Task: estimate the PET-OMat-S (machine-learned potential) result for tetragonal CoFe3Gd4Si4 (#121).
Answer: incompressibility 57 GPa